Computed values

ReSi in P213 by HSE (remark: without LO-TO splitting) => highest zone-center phonon frequency 452 cm-1
Pb4CdSTe4 in R-3m, +0.8% biaxial strain in the (0001) plane by HSE => lowest optical phonon at the zone centre (negative if imaginary) 11.83 cm⁻¹
CoGaGe in F-43m by GGA-PBEsol => volume 14.4 Å³/atom
Pb3HgS2Te2 in P3m1, lattice fixed to that of Cd3HgS2Te2 by PET-OMat-S (machine-learned potential) (remark: without LO-TO splitting) => highest zone-center phonon frequency 241 cm-1
NbV7Ru4 in Cm by r²SCAN => density of states within about 0.4 eV of the Fermi level 0.776 states/eV per atom, shear modulus (Hill average) 106.8 GPa, Young's modulus (Hill average) 279.7 GPa, highest zone-centre vibration of the computed cell 354.0 cm⁻¹, energy of mixing from V2Ru and Nb2Ru in the I4/mmm structure 25.72 meV/atom, Poisson's ratio (Hill average) 0.310
BaCu2GeS3Se in P1 by r²SCAN => lattice constant a 6.173 Å, lattice constant b 6.264 Å, lattice constant c 6.291 Å, density 4.617 g/cm³, mean distance to the nearest neighbour 2.383 Å
anti-NiAs-type niobium nitride by r²SCAN (remark: without LO-TO splitting) => highest zone-center phonon frequency 664 cm-1
Mg2AgSb in Fm-3m by PET-MAD-S 1.6+D3(BJ) (machine-learned potential) => elastic constant C11 54.70 GPa, elastic constant C12 62.33 GPa, elastic constant C44 11.04 GPa
TaAgPd in Ama2 by SevenNet-0 (machine-learned potential) => transverse speed of sound in a polycrystal 1.576 km/s, elastic Debye temperature 207.6 K
Zn6Se5S in P31m by PET-OMat-S (machine-learned potential) => shear modulus (Hill average) 27.45 GPa, Young's modulus (Hill average) 70.97 GPa, highest zone-centre vibration of the computed cell 278.7 cm⁻¹, energy of mixing from ZnS and ZnSe in the P63mc structure 3.372 meV/atom, Poisson's ratio (Hill average) 0.293, longitudinal speed of sound in a polycrystal 4.363 km/s
PbSc2HfO6 in R3 by GGA-PBEsol => hole mass (harmonic mean over directions) 8.152 m_e
C49 titanium disilicide, +4.5% strain along the [001] axis, no transverse cell relaxation by WC => density of states within about 0.2 eV of the Fermi level 0.293 states/eV per atom
CaSF in C2/m by WC => mean electron effective mass 0.91 m_e
AgCu2VSe4 in P-42m by GGA-PBEsol => elastic Debye temperature 210.1 K
Ag2GaAlO4 in P-6m2 by r²SCAN => lowest optical phonon at the zone centre (negative if imaginary) 20.40 cm⁻¹, mean lattice thermal conductivity at 300 K 25.29 W/(m K), lattice thermal conductivity across the c axis at 300 K 27.24 W/(m K), mean lattice thermal conductivity at 300 K with a single isotope of each element 25.63 W/(m K)
K4Sr4AsPBi2 in I4mm by MACE-MPA-0+D3(BJ) (machine-learned potential) => lowest optical phonon at the zone centre (negative if imaginary) 23.10 cm⁻¹
K2MgTe2 in Ibam, lattice fixed to that of K2CdTe2 by r²SCAN => static dielectric constant 8.1
Nb6TaZn in I4/mmm by r2SCAN+SOC => calculated band gap 0.00 eV
CaSn2 in P-3m1 by PET-OMat-S (machine-learned potential) => formation energy -0.42 eV/atom
ZrCoPtZn in F-43m by MACE-MPA-0 (machine-learned potential) => formation energy -0.54 eV/atom
Sn2SiGe3 in P3m1 by optPBE-vdW => volume 27.5 Å³/atom
TaCu2In in Fm-3m by MACE-MPA-0 (machine-learned potential) => bulk modulus 162 GPa
In3Al3As5Sb in Cm by GGA-PBEsol => volume 26.3 Å³/atom
IrPdSi2 in Pmc21 by PET-OMat-S (machine-learned potential) => formation energy -0.63 eV/atom